When a chlorine-for-bromine substitution (Cl_Br) in Br1 In1 O4 Sb2 in No. 123 (1 in 4) is calculated with r²SCAN, the a-axis length is 3.733 Å, the c lattice constant is 9.001 Å, the ⟨dNN⟩ (dopant site, 20-fold coordination) is 3.564 Å and the relative variation of the volume per atom is -1.035 %.